Sn-doped Σ9 (221)[11̄0] symmetric tilt grain boundary in bcc Mo, solute swapped for a Mo atom 1.1 Å from the plane of the boundary, one per 0.89 nm² of boundary area | r2SCAN (remark: this method missed its lab check) | segregation energy relative to a substitutional site in bulk Mo (negative = favorable segregation) -0.57 eV